| formula | symmetry | case | theory | mean atomic volume [A^3/atom] |
|---|---|---|---|---|
| tetragonal ordered Ta0.5Nb0.5Co3 | P4/mmm | +1% axial strain in the [100] direction | LDA | 11.3 |